When Zr4BTe4 in C2/m, no. 12 is calculated with r2SCAN, the DOS at the Fermi level (SOC included) is 0.28 per eV per atom.